First-principles data

MgAs4 in P41212, V_As defect, Wyckoff site 8b, x = 0.02, y = 0.9, z = 0.13 by HSE (remark: further charges may be stable) -> transition level above valence band (+1/-1) 0.93 eV, transition level below conduction band (+1/-1) 0.54 eV
calcium difluoride (CaF2) in Pnma, F_i defect by r2SCAN with HSE06 band edges -> transition level above valence band (+1/0) 1.41 eV, transition level below conduction band (+1/0) 8.61 eV, transition level above valence band (0/-1) 2.64 eV, transition level below conduction band (0/-1) 7.38 eV